Calculated properties

tetragonal AlPd5Y (#123), Ag atom occupying a Pd lattice site (12-fold site), on 1 of 20 sublattice sites by optPBE-vdW (remark: doubtful: it includes the strain energy of another functional's geometry) -> energy of substitution 0.48 eV
Hf2Ti2Al3 (Cmmm), Zr substituting for Hf, 1 in 8 by WC (remark: doubtful: it includes the strain energy of another functional's geometry) -> energy of substitution -0.04 eV
trigonal SrNa2O2 (#164), La atom occupying a Sr lattice site, on 1 of 6 sublattice sites by DFT-HSE06 (remark: doubtful: it includes the strain energy of another functional's geometry) -> energy of substitution 0.13 eV
rhombohedral Zn2Cd2KAs3 (#166), P atom occupying an As lattice site (4-fold site), on 1 of 12 sublattice sites by MACE-MPA-0 (machine-learned potential) -> energy of substitution 0.00 eV
monoclinic Hg2CdS3 (#9), P atom occupying a S lattice site (site 3 of 3), on 1 of 18 sublattice sites by PET-MAD-S 1.6 (machine-learned potential) -> energy of substitution 1.33 eV
orthorhombic Ni4ZrSc2Si4 (#71), Ga atom occupying a Si lattice site (6-fold site), on 1 of 16 sublattice sites by DFT (LDA) (remark: doubtful: it includes the strain energy of another functional's geometry) -> energy of substitution 0.92 eV
hexagonal GaNb4C2P (#187), Sn atom occupying a Ga lattice site, on 1 of 4 sublattice sites by DFT-r2SCAN -> energy of substitution 0.44 eV
trigonal Ga2Pd3Hf (#164), Cd atom occupying a Pd lattice site (next to 7 Ga, 1 Hf and 6 Pd), on 1 of 18 sublattice sites by PET-MAD-S 1.6 (machine-learned potential) -> energy of substitution 1.13 eV